Cl/Si0.5Ge0.5(100)-p(2×2) (buckled dimers) at 8.2 Cl nm⁻², from the clean surface, removal of one surface atom as GeCl4(g), A = 1.23 nm² per surface cell / RPBE//r²SCAN+rVV10 (remark: not checked against measurements; a rebuilt layer, which a real surface needn't reach; an upper bound; one random arrangement of the alloy) / removal energy (at the easiest site found, with any ligands taken from the surface): 3.36 eV
germanium (110) surface, fully hydrogen-terminated with one H per top Ge atom, after adsorbing 1.5 H per nm², removal of one surface atom as GeH4(g), A = 1.36 nm² per surface cell / r²SCAN+rVV10 (remark: not checked against measurements; a rebuilt layer, which a real surface needn't reach; an upper bound) / removal energy (at the easiest site found, with any ligands taken from the surface): 2.24 eV
In0.5Ga0.5As(110) surface carrying 11.0 adsorbed chlorine atoms per nm², with no adsorbates beforehand, removal of one surface atom as GaCl3(g), A = 1.46 nm² per surface cell / rev-vdW-DF2//r²SCAN+rVV10 (remark: not checked against measurements; a rebuilt layer, which a real surface needn't reach; an upper bound; the alloy is an ordered stand-in) / removal energy (at the easiest site found, with any ligands taken from the surface): 1.19 eV
clean (2×2) adatom-reconstructed Si(111) surface, with rest atoms, after uptake of 11.7 Br atoms/nm², removal of one surface atom as SiBr4(g), A = 1.53 nm² per surface cell / r²SCAN+rVV10 (remark: not checked against measurements; a rebuilt layer, which a real surface needn't reach; an upper bound; this coverage is unstable against its neighbours, or a lower structure was missed) / removal energy (at the easiest site found, with any ligands taken from the surface): 0.80 eV
rearranged form of bare monoclinic ZrO2(001), after adsorbing 16.8 HF per nm², removal of one surface atom as H2O(g), 1.07 nm² cell / RPBE//r²SCAN+rVV10 (remark: not checked against measurements; a rebuilt layer, which a real surface needn't reach; an upper bound) / removal energy (at the easiest site found, with any ligands taken from the surface): 0.58 eV
HF-adsorbed a-InGaZnO4 (3.4 HF/nm², initially bare surface), removal of one surface atom as H2O(g), A = 1.16 nm² per surface cell / r²SCAN+rVV10 (remark: not checked against measurements; a rebuilt layer, which a real surface needn't reach; an upper bound; one patch of a glass that a learned potential made) / removal energy (at the easiest site found, with any ligands taken from the surface): 2.30 eV
GaN(10-10) with 8.1 × 10¹⁴ HF cm⁻² adsorbed, terminated by one F on each top Ga and one H on each top N, removal of one surface atom as NH3(g), A = 0.99 nm² per surface cell / rev-vdW-DF2//r²SCAN+rVV10 (remark: not checked against measurements; a rebuilt layer, which a real surface needn't reach; an upper bound) / removal energy (at the easiest site found, with any ligands taken from the surface): 1.62 eV
N-covered Mo(211) at a coverage of 8.3 N atoms/nm², starting from the clean surface, removal of one surface atom as Mo(g), A = 0.97 nm² per surface cell / rev-vdW-DF2//r²SCAN+rVV10 (remark: not checked against measurements; a rebuilt layer, which a real surface needn't reach; an upper bound; r2SCAN+rVV10's magnetism here may be an artefact) / removal energy (at the easiest site found, with any ligands taken from the surface): 7.30 eV
initially pristine α-Al2O3(1-102) after substitution of 2 Br for each of 1.6 O atoms per nm², removal of one surface atom as AlBr3(g), A = 1.22 nm² per surface cell / RPBE//r²SCAN+rVV10 (remark: not checked against measurements; a rebuilt layer, which a real surface needn't reach; an upper bound) / removal energy (at the easiest site found, with any ligands taken from the surface): 2.40 eV
diamond(100)-(2×1), with one H on each dimer atom, after replacing 1.0 H per nm² by Cl, removal of one surface atom as CCl(g), A = 1.01 nm² per surface cell / r²SCAN+rVV10 (remark: not checked against measurements; an upper bound) / removal energy (at the easiest site found, with any ligands taken from the surface): 9.28 eV
initially bare 4H-SiC(11-20), after adsorbing 3.7 Br per nm², removal of one surface atom as SiBr(g), 1.07 nm² cell / HSE06//r²SCAN+rVV10 (remark: not checked against measurements; an upper bound) / removal energy (at the easiest site found, with any ligands taken from the surface): 4.83 eV
O-covered Pd(111) at a coverage of 11.4 O atoms/nm², starting from the clean surface, removal of one surface atom as Pd(g), A = 0.79 nm² per surface cell / RPBE//r²SCAN+rVV10 (remark: not checked against measurements; a rebuilt layer, which a real surface needn't reach; an upper bound; its electronic state is in doubt; r2SCAN+rVV10's magnetism here may be an artefact) / removal energy (at the easiest site found, with any ligands taken from the surface): 3.19 eV
initially clean NiSi(010) (Pnma setting, b the shortest axis) after adsorption of 7.1 N/nm², removal of one surface atom as Ni(g), A = 1.13 nm² per surface cell / RPBE//r²SCAN+rVV10 (remark: not checked against measurements; a rebuilt layer, which a real surface needn't reach; an upper bound; the starting surface has a lower form) / removal energy (at the easiest site found, with any ligands taken from the surface): 5.63 eV
Cl-adsorbed β-Si3N4(0001) (rearranged, initially bare, 5.3 atoms/nm²), removal of one surface atom as SiCl4(g), A = 1.50 nm² per surface cell / HSE06//r²SCAN+rVV10 (remark: not checked against measurements; a rebuilt layer, which a real surface needn't reach; an upper bound) / removal energy (at the easiest site found, with any ligands taken from the surface): 7.82 eV
initially bare tetragonal SrTiO3(001), SrO-ended, after adsorbing 14.9 HCl per nm², removal of one surface atom as SrCl2(g), 1.21 nm² cell / r²SCAN+rVV10 (remark: not checked against measurements; a lower structure may exist; a rebuilt layer, which a real surface needn't reach; an upper bound) / removal energy (at the easiest site found, with any ligands taken from the surface): 3.91 eV